Simulation summary

At the r2SCAN shifted to the HSE06 gap level, SrBr2O6 (#9) shows a n(589 nm) at 12° from the a axis of 1.76, a n (E ∥ b, λ = 589 nm) of 1.81 and a principal index of refraction at λ = 589 nm with vibration direction 42° from c of 1.85.

According to r2SCAN+U, CoFe3Sb2P6O24 (#146) has a stiffness coefficient c15 of -1.7 GPa.

At the r2SCAN+rVV10 level, BaZnBiAs (I4/mmm) shows a magnitude of e²qQ/h at the Zn site of 2.08 MHz, a max. NQR freq. (Zn) of 0.624 MHz, an electric field gradient Vzz at Bi of -100 ×10²¹ V/m², an asymmetry parameter η of the Bi EFG tensor of 0.19, a magnitude of e²qQ/h at the Bi site of 1023 MHz and a max. NQR freq. (Bi) of 170 MHz.

At the r2SCAN+U shifted to the HSE06 gap level, WLiO3 (#12) shows a long-wavelength refractive index of 2.29, an ε_inf of 5.26, a refractive index at 589 nm of 2.52, a Δn (long-wavelength limit) of 0.583, a Δn(589 nm) of 0.928 and a direct absorption onset at α = 1 μm⁻¹ of 2.33 eV.